Q: What does DD-PBE0 on HSE06 geometries give for the Ca$_\text{Hf}$–Ta$_\text{Hf}$ center in monoclinic HfO$_2$ (space group #14) (charge -2, spin 1/2, about C1 symmetry, nucleus: O with 1 Hf at 1.98 Å, 1 Ta at 1.99 Å and 1 Ca at 2.33 Å, 1.99 Å from the atom with the most spin) (remark: the sign means little, as η is near 1)?
A: The ¹⁷O quadrupolar coupling constant C$_Q$ is -1.90 MHz.

Task: estimate the r2SCAN on HSE06 geometries result for N on O's site next to a vacancy of O in theta-Al2O3 (space group C2/m) (charge 0, spin 1/2, on the O site with 3 Al at a mean 1.83 Å and the O site with 4 Al at a mean 1.93 Å, about Cs symmetry, nucleus: O with 3 Al at 1.75 to 1.87 Å, 3.41 Å from the atom with the most spin, mean of 2 alike) (remark: this charge is never the stable one).
Answer: ¹⁷O quadrupolar coupling constant C$_Q$ 3.85 MHz and spin density integrated over the atom's Voronoi cell 0.018 electrons